Simulation summary

[PET-OMAD-S (machine-learned potential)] CsZnP (P63/mmc): bulk modulus B0 = 37 GPa
[r2SCAN meta-GGA] rubidium scandium sulfide (RbScS2) (R3m, rhombohedral) (remark: doubtful): hole eff. mass (directional harmonic avg.) = 0.590 m_0
[PBEsol0] NaCuMnSe2 (P3m1): computed energy gap = 2.08 eV
[DFT-LDA] intermetallic TiRh3 (Pm-3m, cubic) (remark: doubtful: it includes the strain energy of another functional's geometry): formation enthalpy = -0.64 eV atom⁻¹
[PBEsol+SOC] intermetallic TiNbCu4Al2 (P4/mmm, tetragonal), (1,1) superlattice: net spin moment = 0.08 μ_B/atom
[HSE06 hybrid DFT] CoAuCuIn (P42/mmc) (remark: not the ground state; doubtful): density of states N(E) averaged over approximately EF ± 0.4 eV = 0.385 states/eV per atom
[DFT-LDA] BaSrNi2Sn2 (P21/m), 2 + 2 superlattice (remark: doubtful: it includes the strain energy of another functional's geometry): formation enthalpy = -0.44 eV atom⁻¹
[DFT (PBEsol)] Co3Ru3Al5Ge (Cmmm), 2 + 2 superlattice: formation enthalpy = -0.56 eV atom⁻¹